Compound & Symmetry & System & Theory & Result \\
\hline
triclinic Ti8GeSi7 & P-1 & (1-11) slab, GeSi3-terminated, with 4 Ti beneath & r2SCAN meta-GGA & average surface stress (fxx + fyy)/2 (positive in tension) 2.2 N/m \\
monoclinic WCaSr2O6 & - & (001) slab, O-terminated, with 2 Sr beneath, from the bulk band edges & HSE06 hybrid DFT & valence band maximum below the vacuum level 5.55 eV \\